DFT results

Crystal	Space group	Case	Method	Result
HfMoAs₂	Imm2	(010) surface, 7.1 Å film	DFT (PBEsol)	electronic density of states near the Fermi level (within about 0.2 eV) 0.703 states/eV per atom
GdN	-	(001)-cut slab, about 10 Å thick, with Y for the outermost Gd	DFT (PBE)	E_vac − EF 3.05 eV